Al2ScYO6 (space group Imm2) / DFT (PBEsol) / density ρ: 4.816 g/cm³ / average nearest-neighbor distance ⟨d_NN⟩: 1.934 Å / length of lattice vector a: 5.168 Å / cell length b: 7.380 Å / c: 5.131 Å / mean bond length between the Y site and its 5 nearest neighbours: 2.278 Å